| crystal | space group | case | theory | remark | result |
|---|---|---|---|---|---|
| single W adatom on Mo(110) with 0.25 ML Zn substituted into the top layer | - | - | transition-state theory on r2SCAN+rVV10 | not checked against measurements; the added element's arrangement is assumed; the prefactor is assumed, and may be tenfold off | site-exchange rate per path with a top-layer atom, 25 °C 1e-08 s⁻¹; site-exchange rate per path with a top-layer atom, 100 °C 0.00012 s⁻¹; site-exchange rate per path with a top-layer atom, 250 °C 5.5 s⁻¹; site-exchange rate per path with a top-layer atom, 400 °C 2100 s⁻¹ |
| O interstitial near the SiO2–Si(111) interface | - | 2.9 Å inward from interface 1 in amorphous SiO2, bonded to 1 O + 1 Si at q = 0 and to 2 Si at q = -2 | HISS | one site in one model; includes a wider rearrangement of the stack; the same calculation in HSE06 missed its lab check | U_eff (q = -1) -0.73 eV |
| ZrO2 | Pca21 | interstitial As | DFT-r2SCAN | the guest may have taken a host atom's site; this charge state isn't settled | Bader charge on As for defect charge state q = -5 -1.29 e |
| amorphous HfO2 with a surface OH density of 6.7 nm⁻² | - | band of the O-H stretch of weakly hydrogen-bonded OH bonded to two Hf (the lower in wavenumber of 2 such; one mode per cell) at the reacting site before the step O-H* + O-HfCl3* → (O)2HfCl2* + HCl (earlier: HfCl4 binds at O-H and loses Cl as HCl), cell covering 1.2 square nanometres | rev-vdW-DF2 | one small patch, and a learned potential made the glass | mean bond distance of the stretching bonds 0.979 Å |
| 0.8 HBr nm⁻² on initially bare hexagonal La2O3(0001) | - | simulation cell with a 1.20 nm² cross-section parallel to the surface | r2SCAN+rVV10 | from a provisional projection | ICOHP(Br-La), mean for added Br bonded to 1 La -2.19 eV; ICOBI-derived mean bond order of Br–La bonds formed by added Br having 1 La in the first coordination shell 0.38 |
| gallium at the coincidence-lattice interface of aluminum (111) with the titanium-terminated (111) face of TiN | - | area per solute 0.90 nm², supercell with 13:12 surface cells, rotation angle 16.1°, in-plane strains in TiN of -1.7% and -1.7% | RPBE | not checked against measurements; an idealized interface, with no sites tried inside the TiN | min E_seg vs. substitutional solute in bulk Al (E_seg < 0: segregation favored) -0.22 eV |
| product complex of the gas-phase protolysis Cu(hfac)(cod) + HCl → Cu(cod)Cl + Hhfac | - | singlet; Hhfac: hexafluoroacetylacetone (enol), cod: 1,5-cyclooctadiene, hfac: hexafluoroacetylacetonate | ωB97X-D3(BJ) | - | r(H–O) for the bond made in the reaction 1.01 Å; Mayer bond order for the hydrogen–oxygen bond established in the course of the reaction 0.79 |
| near-interface H interstitial at Al2O3 on Al0.25Ga0.75N(0001) | - | a-Al2O3 on N-face Al0.25Ga0.75N(000-1), interface 2, 4.6 Å into the a-Al2O3, 1 O neighbours for q = +1, 2 Al for q = -1 | HISS | one site in one model; its depth differs with its charge; the same calculation in HSE06 missed its lab check | U_eff (q = 0) -3.59 eV |
| post-reactive complex in the gas-phase reaction of GeCl2(NH2)2 with NH3 to give GeCl(NH2)3 and HCl | - | multiplicity = 1 | ωB97X-D3(BJ) | - | r(H–Cl) for the bond made in the reaction 1.35 Å; Mayer bond order for the hydrogen–chlorine bond established in the course of the reaction 0.83 |
| uncovered (0001) face of ruthenium | - | band of the symmetric Ru-F stretch of F bonded to three Ru (2 modes per cell) at the reacting site after the step WF5* → WF4* + F* (earlier: WF6 dissociates at its bond to F), cell covering 1.0 square nanometres | r2SCAN+rVV10 | not checked against measurements; the product may have lower forms | out-of-plane IR intensity per cell 9.7 km/mol |
| non-crystalline In-Zn oxide of metal composition In:Zn = 1:3 | - | O atom (bonded to 1 In and 3 Zn; 2.77 Å from the defect) at interstitial H (charge -1; as a hydroxyl; nearest metals Zn at 2.3 Å, Zn at 2.4 Å, Zn at 2.4 Å, In at 2.7 Å and Zn at 2.8 Å) | HSE06 on r2SCAN geometries | such values missed their lab check; a learned potential made the glass; it may ionize in a larger cell; metals trap two of the electrons, and in HSE06 such forms are almost never as stable as charge +1; includes a lasting rearrangement of the glass | ¹⁷O quadrupolar coupling constant C_Q 3.12 MHz |
| reaction Sc(acac)3* → Sc(CH3C(O)CHC(CH2)O)(acac)2* + H* on Al/Sc-terminated Al3Sc(111) precovered with 15.3 Al per nm² | - | 2.03 nm² cell, acac: acetylacetonate | harmonic transition-state theory on RPBE//rev-vdW-DF2 | the surface itself rearranges; an adsorbed state may be short-lived; the layer rearranges into a higher form than its reference, and a lower one may exist; may be too fast, as any rise to the separated fragments isn't counted; the reactant is unbound in this method, so this means little | log10(k_1/s⁻¹), forward step, T = 200 °C -0.7; log10(k_1/s⁻¹), forward step, T = 300 °C 1.7; log10(k_1/s⁻¹), forward step, T = 400 °C 3.4 |
| rutile TiO2 codoped with 1 Mg_Ti and 1 W_Ti per 16 f.u. | - | lowest-energy arrangement found, fully relaxed cell, space group Fmm2, axes of the ideal rutile cell with a ≤ b | DFT-PBEsol | the same calculation in PBEsol on the r2SCAN+rVV10 structure missed its lab check | electronic contribution to the permittivity along a 7.01; high-frequency dielectric constant along b 7.01; high-frequency dielectric constant along c 8.21 |
| aqueous-phase deprotonation step [Ca(C6H4O2)(H2O)6] → [Ca(C6H4O2)(OH)(H2O)5]⁻ + H⁺ | - | ligand, in any protonation state: catecholate | r2SCAN-D4/SMD//B3LYP-D4 with no outer waters and a literature proton hydration energy | the same calculation in ωB97M-V/SMD missed its lab check; the method's mean absolute error on like measurements is 4.0 log units | −log K_a at 25 °C 16.2 |
| transition state 2 of the Si(NH2)3-NHBH2 + HF2⁻ reaction in aqueous solution (Si–N scission, cluster model of SiBN) | - | 3 further explicit waters, etchant at 1 mol/L, associative path; at this point: Si-N breaks and H transfer | ωB97M-V/SMD//B3LYP-D4 | - | WBI(Si–N_leaving) 0.42; IAO partial charge of the central Si 1.76 e; IAO-derived partial atomic charge on the N being displaced -0.91 e |
| initially bare Nb(110), after adsorbing 4.3 I per nm² | - | 0.92 nm² cell | r2SCAN+rVV10 | - | mean Bader charge of added I bonded to 2 Nb -0.59 e; mean I-Nb bond distance for added I coordinated to 2 Nb 2.852 Å |